Calculated properties

With LAK on r²SCAN geometries, we obtain for an O atom (bonded to 1 In, 1 Ga and 1 Zn at 1.86 to 2.10 Å) in low-density amorphous InGaZnO$_4$ (5.24 g/cm³) (pristine structure from quench run 5) (remark: such values missed their lab check; a learned potential made the glass) a ¹⁷O QCC (C_Q) of 5.43 MHz. With LAK on r²SCAN geometries, we obtain for an O atom (bonded to 3 In; 3.07 Å from the defect) at an O vacancy (charge 0; the missing O was bonded to 3 In and 1 Ga; nearest metals In at 1.8 Å, Ga at 1.9 Å, In at 2.6 Å, In at 3.4 Å and In at 3.6 Å) in amorphous multicomponent oxide with In, Ga and Zn cations in a mole ratio of 2:1:1 (remark: such values missed their lab check; a learned potential made the glass) a ¹⁷O QCC (C_Q) of 4.50 MHz. Calculations on an O atom (bonded to 2 In and 2 Zn at 1.96 to 2.20 Å) in amorphous In-Ga-Zn oxide (In:Ga:Zn = 2:2:1) (defect-free, quenched sample 6) with LAK on r²SCAN geometries (remark: such values missed their lab check; a learned potential made the glass) yield a ¹⁷O QCC (C_Q) of 1.89 MHz. Calculations on an O atom (bonded to 2 In and 1 Zn; 3.47 Å from the defect) at an O vacancy holding one H (charge -1; as H on metal; the missing O was bonded to 2 In and 1 Zn; nearest metals In at 1.6 Å, In at 2.1 Å, In at 2.2 Å, Zn at 2.6 Å and Zn at 3.1 Å) in amorphous In-Ga-Zn oxide (In:Ga:Zn = 3:1:1) with r2SCAN meta-GGA (remark: such values missed their lab check; a learned potential made the glass; it may ionize in a larger cell; metals trap two of the electrons, and in HSE06 such forms are almost never as stable as charge +1; the sign means little, as η is near 1) yield a ¹⁷O QCC (C_Q) of 3.58 MHz and an electric field gradient asymmetry parameter of 0.92. Calculations on an O atom (bonded to 2 Ga and 2 Zn; 3.98 Å from the defect) at interstitial H (charge -1; as a hydroxyl; nearest metals Zn at 2.4 Å, Zn at 2.6 Å, Ga at 2.7 Å, In at 2.8 Å and In at 2.8 Å) in amorphous multicomponent oxide with In, Ga and Zn cations in a mole ratio of 4:2:3 with LAK on r²SCAN geometries (remark: such values missed their lab check; a learned potential made the glass; metals trap two of the electrons, and in HSE06 such forms are almost never as stable as charge +1) yield a ¹⁷O QCC (C_Q) of -2.67 MHz. With HSE06 on r²SCAN geometries, we obtain for an O atom (bonded to 4 In; 3.06 Å from the defect) at an O vacancy (charge 0; the missing O was bonded to 4 In; nearest metals In at 1.8 Å, In at 2.0 Å, In at 2.6 Å, In at 3.0 Å and In at 3.7 Å) in amorphous In$_2$O$_3$ (a-In$_2$O$_3$) (remark: such values missed their lab check; a learned potential made the glass; it may ionize in a larger cell) a ¹⁷O QCC (C_Q) of -3.21 MHz. With r2SCAN meta-GGA, we obtain for an O atom (bonded to 3 Ga and 1 Zn; 3.84 Å from the defect) at an O vacancy (charge +2; the missing O was bonded to 1 In and 2 Ga; nearest metals Ga at 2.1 Å, Ga at 2.3 Å, Ga at 2.5 Å, In at 2.9 Å and Ga at 2.9 Å) in amorphous multicomponent oxide with In, Ga and Zn cations in a mole ratio of 1:4:1 (remark: such values missed their lab check; a learned potential made the glass) a ¹⁷O QCC (C_Q) of 2.97 MHz and an electric field gradient asymmetry parameter of 0.61. With LAK on r²SCAN geometries, we obtain for an O atom (bonded to 1 In and 2 Ga; 3.23 Å from the defect) at an O vacancy holding one H (charge -1; as H on metal; the missing O was bonded to 3 Ga; nearest metals Ga at 2.1 Å, Ga at 2.2 Å, Ga at 2.3 Å, Ga at 3.1 Å and Ga at 3.7 Å) in amorphous In-Ga oxide (In:Ga = 1:5) (remark: such values missed their lab check; a learned potential made the glass; metals trap two of the electrons, and in HSE06 such forms are almost never as stable as charge +1; includes a lasting rearrangement of the glass) a ¹⁷O QCC (C_Q) of 3.19 MHz. Calculations on an O atom (bonded to 2 In and 2 Zn at 1.91 to 2.20 Å) in amorphous multicomponent oxide with In, Ga and Zn cations in a mole ratio of 1:1:2 (pristine structure from quench run 3) with LAK on r²SCAN geometries (remark: such values missed their lab check; a learned potential made the glass; the sign means little, as η is near 1) yield a ¹⁷O QCC (C_Q) of -1.76 MHz. With LAK on r²SCAN geometries, we obtain for an O atom (bonded to 1 In and 2 Ga; 3.35 Å from the defect) at an O vacancy holding two H (charge +2; as one H on metal and a hydroxyl; the missing O was bonded to 1 In and 2 Ga; nearest metals Ga at 1.8 Å, In at 2.1 Å, Ga at 2.2 Å, In at 3.3 Å and Ga at 3.6 Å) in non-crystalline In-Ga oxide of metal composition In:Ga = 1:2 (remark: such values missed their lab check; a learned potential made the glass; the structure isn't a minimum in HSE06) a ¹⁷O QCC (C_Q) of 4.33 MHz. With HSE06 on r²SCAN geometries, we obtain for an O atom (bonded to 4 In; 2.54 Å from the defect) (the higher in coupling of 2 such) at interstitial H (charge -1; as H on metal; nearest metals In at 1.7 Å, In at 2.1 Å, In at 3.1 Å, Ga at 3.2 Å and Ga at 3.4 Å) in amorphous In-Ga-Zn oxide (In:Ga:Zn = 4:1:1) (remark: such values missed their lab check; a learned potential made the glass; usually not the lowest form at this charge) a ¹⁷O QCC (C_Q) of 3.46 MHz. Calculations on an O atom (bonded to 1 In and 2 Zn; 2.74 Å from the defect) at an O vacancy holding one H (charge +1; as H on metal; the missing O was bonded to 4 In; nearest metals In at 1.9 Å, In at 2.3 Å, In at 2.3 Å, In at 2.4 Å and In at 3.8 Å) in amorphous multicomponent oxide with In, Ga and Zn cations in a mole ratio of 5:1:6 with r2SCAN meta-GGA (remark: such values missed their lab check; a learned potential made the glass) yield a ¹⁷O QCC (C_Q) of -5.43 MHz and an electric field gradient asymmetry parameter of 0.47. With HSE06 on r²SCAN geometries, we obtain for an O atom (bonded to 1 In, 1 Ga and 1 Zn; 3.66 Å from the defect) at an O vacancy (charge +2; the missing O was bonded to 2 In and 2 Zn; nearest metals In at 2.4 Å, Zn at 2.7 Å, In at 2.8 Å, Zn at 3.2 Å and In at 3.6 Å) in amorphous multicomponent oxide with In, Ga and Zn cations in a mole ratio of 2:1:2 (remark: such values missed their lab check; a learned potential made the glass; includes a lasting rearrangement of the glass) a ¹⁷O QCC (C_Q) of 4.05 MHz.